Simulation summary

1. BaSrRhH5 (Imm2): HSE distance from Rh to its farthest first-shell neighbor 1.808 Å